{"compound": "the reaction CH3O* → CH3* + O* on Rh(100)", "method": "r²SCAN+rVV10//rev-vdW-DF2", "remark": "not checked against measurements", "energy of reaction with all species adsorbed separately [eV]": -0.29}
{"compound": "aqueous cleavage of the Si-O bond of Si(C(CH3)3)(CH3)2-OSiH3 (a cluster model of a silylated oxide or low-k film) by water", "system": "extra explicit H2O: 3, medium: pure water, mechanism: direct with no adduct", "method": "ωB97M-V/SMD//B3LYP-D4", "remark": "this method missed its lab check", "gas-phase electronic contribution to ΔG‡ at 25 °C [kJ mol⁻¹]": 159.6, "continuum solvation contribution to the Gibbs energy of activation at 25 °C [kJ mol⁻¹]": -51.9, "ΔZPE term of the free-energy barrier ΔG‡ at 25 °C [kJ mol⁻¹]": 4.2, "ΔH_therm contribution to ΔG‡(25 °C) [kJ mol⁻¹]": -2.7, "entropic contribution (−TΔS‡) to the Gibbs free energy of activation at 25 °C [kJ mol⁻¹]": 50.3}
{"compound": "*Al(CH3CH(CH2)CH3)3Cl + *RuCl3 → *Al(CH3CH(CH2)CH3)2Cl + *Ru(CH3CH(CH2)CH3)Cl3 over RuAl(110) (Al/Ru-terminated)", "method": "rev-vdW-DF2", "remark": "this method missed its lab check", "Ea relative to separately adsorbed reactants [eV]": 0.60}
{"compound": "β-Si3N4(10-10) surface terminated with 4.5 NH2 and 4.5 NH per nm²", "system": "band of the rock of NH2 bonded to Si (the lower in wavenumber of 2 such; 2 modes per cell) at the reacting site after the step N-H* + HfCl4 → N-HfCl3* + HCl, 1.3 nm² supercell", "method": "DFT-PBEsol", "remark": "such values missed their lab check in r2SCAN+rVV10; the product may have lower forms; less sure, as it couples to atoms that were held", "intensity-weighted band center in the harmonic approximation [cm^-1]": 850}
{"compound": "amorphous InGaZnO4 with 6.9 OH/nm²", "system": "band of the bend of OH bonded to Ga and In (the 2nd highest in wavenumber of 4 such; one mode per cell) at the reacting site after the step O-H* + WF6 → O-WF5* + HF, 1.2 nm² supercell", "method": "rev-vdW-DF2", "remark": "such values missed their lab check in r2SCAN+rVV10; one small patch, and a learned potential made the glass; the product may have lower forms", "harmonic frequency [cm^-1]": 1007}
{"compound": "product complex of the gas-phase protolysis RuCp2 + CH3CH2OH → Ru(CH3CH2O)Cp + CpH", "system": "in the singlet electronic state", "method": "PW6B95-D3(BJ)//ωB97X-D3(BJ)", "remark": "not checked against measurements", "enthalpy minus the summed enthalpies of the isolated reactants, all at 298 K [kJ mol⁻¹]": 147.1}
{"compound": "aqueous reaction of H3PO4 with Ti(OH)3-NHTi(OH)3 (a model cluster for the oxidised surface of titanium nitride) that breaks the Ti–N bond", "system": "3 additional explicit water molecules, 1 M etchant, pathway in which the metal first binds the incoming group", "method": "PBE0-D3(BJ)/SMD//B3LYP-D4", "remark": "this method missed its lab check; rough, as its top isn't a saddle; the metal has fewer neighbors than in many solids, so may react far more easily than its film; the metal may hold too few waters; ωB97M-V's barriers on metals are below measured ones; forms with a further bridge, which can be much lower, were left out", "Gibbs free energy barrier at 25 °C (largest rise from the reactants or any preceding minimum) [kJ mol⁻¹]": 44.3, "log10(k_Eyring/s⁻¹) per bond at 25 °C with 1 mol/L etchant": 5.0}
{"compound": "reactant complex of the gas-phase ligand exchange MoCp2Cl2 + BH3 → MoHCp2Cl + BH2Cl", "system": "in the singlet electronic state", "method": "ωB97X-D3(BJ)", "d(Mo–Cl) for the bond broken by the reaction [angstrom]": 2.46, "MBO(Mo–Cl) for the bond broken during the reaction": 0.75, "d(B–H) for the bond broken by the reaction [angstrom]": 1.21, "MBO(B–H) for the bond broken during the reaction": 0.94, "Mo-H bond distance (bond that forms during the reaction) [angstrom]": 3.47, "MBO(Mo–H) for the bond formed during the reaction": 0.00}
{"compound": "an O vacancy near the interface of monoclinic HfO2(001) on amorphous SiO2", "system": "5.9 Å into the monoclinic HfO2 from interface 2, total charge +1, reaction: H in the O vacancy → the vacancy + H on a nearby anion", "method": "DFT-r2SCAN", "remark": "one path at one site in one model; the end is hardly a minimum; the products have a lower arrangement; not checked against measurements", "Ea,rev [eV]": 0.01, "ΔE_rxn [eV]": 3.34}
{"compound": "reaction TiCpCl2* → TiCpCl* + Cl* on Si-terminated TiSi(210) (axes b < c < a)", "method": "optB88-vdW//rev-vdW-DF2", "remark": "the same calculation in rev-vdW-DF2 missed its lab check", "energy barrier for the surface reaction from the adsorbed initial state [eV]": 0.46}
{"compound": "cubic PtAl2", "space_group": "Fm-3m, No. 225", "system": "vacancy-mediated migration of tin, on the Al sublattice, in a pair with one Al vacancy", "method": "DFT-r2SCAN", "Bader charge on Sn at the saddle point [e]": 0.63, "m_Sn at the TS [Bohr magnetons]": 0, "relaxation volume at the saddle point [Å3]": 2.9, "shortest Sn-Pt interatomic distance at the saddle point [angstrom]": 2.53, "shortest Sn-Al interatomic distance at the saddle point [angstrom]": 3.07}
{"compound": "monoclinic HfO2(010) between Mo(110) electrodes with 5.6 more O per nm²", "system": "interstitial H (4.1 Å into the monoclinic HfO2(010) from the electrode's outer plane; nearest its centre are H at 0.0 Å, Hf at 2.1 Å and Hf at 2.2 Å) in a stack", "method": "PBEsol on r²SCAN geometries", "remark": "atoms' shifts narrowly missed their lab check; one small model of the interface; includes a wider rearrangement of the stack; atoms move off their sites", "defect-induced O 1s core-level binding-energy shift without final-state effects, for an individual atom 2.6 Å from the defect centre [eV]": -0.11, "defect-induced ΔEB(O 1s) (initial state, one atom 2.7 Å from the defect center, lower of 2 distinct values there) [eV]": -0.20, "initial-state O 1s core-level shift (CLS) in binding energy due to the defect for a single atom at 2.7 Å from its centre (higher in value of 2 inequivalent sites there) [eV]": 0.01, "defect-induced O 1s core-level binding-energy shift without final-state effects, for an individual atom 2.8 Å from the defect centre [eV]": 0.10, "defect-induced O 1s core-level binding-energy shift without final-state effects, for an individual atom 2.9 Å from the defect centre [eV]": 0.00, "defect-induced Hf 4f core-level binding-energy shift without final-state effects, for an individual atom 3.4 Å from the defect centre [eV]": -0.04}
{"compound": "m-phase HfO2(010) film between TiN(001) contacts with 7.5 added oxygen atoms per square nanometer", "system": "added Al atom (bonded to 1 O at 1.83 Å and 4 N at 2.06 to 2.17 Å; in the electrode's outer plane) at Al on Ti's site (in the electrode's outer plane) in a stack", "method": "LAK ΔSCF on r²SCAN geometries", "remark": "atoms' shifts narrowly missed their lab check; one small model of the interface; the oxide's binding energies are probably too high", "Fermi-level-referenced Al 2p binding energy (calibrated with one measured line) [eV]": 74.58}
{"compound": "thermal ALD of HfSi on Si-terminated HfSi(210) (axes b < c < a) from Hf(CH3)2Cp2, then SiH3CH3", "system": "doses: 10 Pa for 2 s then 100 Pa for 10 s, with 5 s purges", "method": "a mean-field microkinetic model on RPBE//rev-vdW-DF2 (worse than guessing on published processes)", "remark": "this model missed its lab check; the model has no sink for the precursor's carbon, so any that stays limits growth; no growth of HfSi; that may be false, as this functional puts deposition too far uphill", "net Hf GPC at 100 °C [atoms/nm²]": 0.00, "net Si GPC at 100 °C [atoms/nm²]": 0.00, "net Hf GPC at 200 °C [atoms/nm²]": 0.00, "net Si GPC at 200 °C [atoms/nm²]": 0.00, "net Hf GPC at 300 °C [atoms/nm²]": 0.00, "net Si GPC at 300 °C [atoms/nm²]": 0.00}
{"compound": "wurtzite AlN", "system": "beryllium-germanium pair (BeAl–GeAl), -1 charge state, S = 1/2, symmetry close to Cs", "method": "DD-PBE0 on HSE06 geometries", "remark": "this charge is never the stable one", "total spin-up minus spin-down population of the Al atoms [electrons]": 0.18, "total spin-up minus spin-down population of the Be atoms [electrons]": 0.01, "total spin-up minus spin-down population of the Ge atoms [electrons]": 0.27, "total spin-up minus spin-down population of the N atoms [electrons]": 0.54}
{"compound": "bare W(110)", "system": "C atom (bonded to 3 H and Al, and to W of the surface; one of 3 alike) of intact adsorbed AlMe3, coverage 0.88 per nm²", "method": "PBEsol ΔSCF on r²SCAN+rVV10 geometries", "remark": "its lab check passed, but had no case like this; at best metastable, as a reacted form is lower", "C 1s core-level binding energy relative to EF (calibrated against one experimental peak) [eV]": 283.48}
{"compound": "beta-Ga2O3", "system": "molybdenum at the gallium position (MoGa), tetrahedral Ga site, charge +1, 2 unpaired electrons, no free-carrier scattering, averaged over directions", "method": "HSE06 (partly with r²SCAN force constants) + T-matrix and Boltzmann transport", "remark": "the same calculation in r2SCAN missed its lab check on dopants that give free carriers; the defect's scattering is probably a little low; leaves out scattering by the defect's spin or reorientation", "lattice contribution to the thermal conductivity at 300 K with 1 × 10¹⁷ defects per cm³ [W/(m·K)]": 16.2, "lattice thermal conductivity at 300 K for a defect concentration of 1 × 10¹⁸ cm⁻³ [W/(m·K)]": 16.1, "phonon thermal conductivity at 300 K and a defect density of 1 × 10¹⁹ cm⁻³ [W/(m·K)]": 15.1, "lattice thermal conductivity (LTC) with 1 × 10^20 defects/cm^3 at T = 300 K [W/(m·K)]": 11.8, "κ_lat(300 K) at a defect concentration of 1×10²¹ cm⁻³ [W/(m·K)]": 6.15}
{"compound": "cubic Ir", "space_group": "Fm-3m, No. 225", "system": "Ar bound to a monovacancy, Ar atmosphere, P = 1 bar, vacancy fraction at its equilibrium value, no compounds assumed to form", "method": "RPBE on rescaled r²SCAN geometries", "remark": "not checked against measurements", "log10 of the argon solubility (atoms per host atom) at 100 °C": -121.6, "log10 of the argon solubility (atoms per host atom) at 400 °C": -70.3, "log10 of the argon solubility (atoms per host atom) at 800 °C": -46.5}
{"compound": "Si(001)–Si3N4 interface", "system": "N atom (bonded to 1 H at 1.02 Å and 2 Si at 1.71 to 1.76 Å; 3.2 Å from the defect's centre; 0.2 Å into the amorphous Si3N4 from the interface) at interstitial H (charge +1; 0.9 Å into the amorphous Si3N4 from the interface) in a stack", "method": "PBEsol ΔSCF on HSE06 geometries", "remark": "atoms' shifts narrowly missed their lab check; one small model of the interface; a bond of the stack has broken", "N 1s CLS vs. the same atom with the defect absent [eV]": 2.21, "initial-state term of ΔEB(N 1s) relative to the same atom in the defect-free model [eV]": 1.64, "final-state component of the N 1s CLS vs. the same atom in the defect-free cell [eV]": 0.57}
{"compound": "otherwise clean GaSb(110) surface", "system": "reaction PH3(g) + CH3* → PH2* + CH4(g) (exchange with a surface group; the molecule's H atom bonds to the surface group's C atom, and the rest of the molecule stays on the surface) at a surface Ga atom, H bonded to a neighbouring Sb, A = 1.58 nm² per cell", "method": "rev-vdW-DF2//r²SCAN+rVV10", "remark": "not checked against measurements", "energy of adsorption before reaction, with negative values for bound states [eV]": -0.68, "energy of reaction between isolated reactants and isolated products [eV]": -0.74, "energy of reaction from isolated reactants to adsorbed products, before any product desorbs [eV]": -0.90, "energy required to desorb the gaseous product [eV]": 0.16}
{"compound": "Ce in place of Hf at the 180° domain wall on (100) in polar orthorhombic (Pca21) HfO2", "system": "with the tetragonal pattern reversed and the polar layers in register, charge 0, defect at (0, 0, 0) of the non-polar parent's cell, one defect per 51 Å² of wall", "method": "r²SCAN on r²SCAN+rVV10 geometries", "remark": "not checked against measurements", "defect–wall interaction energy, with attraction counted as positive [eV]": 0.286, "abs(ΔE) between the two domains [eV]": 0.003}
{"compound": "indium zinc oxide (amorphous, 2 In per 1 Zn)", "system": "O atom (bonded to 4 In; 3.00 Å from the defect) at an O vacancy with one H 2.8 Å away (charge -1; as H on metal; the missing O was bonded to 3 In; the metals nearest to the vacant site are In at 1.4 Å, Zn at 2.0 Å, Zn at 2.4 Å, In at 2.5 Å and Zn at 3.2 Å)", "method": "HSE06 on r²SCAN geometries", "remark": "such values missed their lab check; a learned potential made the glass; the structure isn't a minimum in HSE06; it may ionize in a larger cell; metals trap two of the electrons, and in HSE06 such forms are almost never as stable as charge +1", "¹⁷O NMR quadrupolar coupling parameter C_Q [MHz]": -2.17}
{"compound": "cubic HfC", "space_group": "Fm-3m, No. 225", "system": "nickel at the carbon position (NiC)", "method": "DFT-r2SCAN", "Ni Bader charge [e]": -1.23, "atomic magnetic moment of nickel [Bohr magnetons]": 0, "trace of the relaxation volume tensor [Å3]": 8.8, "shortest nickel-hafnium distance [angstrom]": 2.46}
{"compound": "fivefold site on the (100) surface of ScF3", "system": "ligand transfer F* + BCl3 → Cl* + BFCl2, which hands Cl to a top Sc atom (originally bonded to 5 F; already with 2 Cl in place of as many F), surface unit cell of 1.62 nm²", "method": "r²SCAN+rVV10", "remark": "not checked against measurements; other bonds change too", "E_rxn, isolated reactants to isolated products [eV]": -0.69, "energy of reaction from the isolated reactants to the adsorbed products, without desorption [eV]": -2.01, "E_des(product) [eV]": 1.32}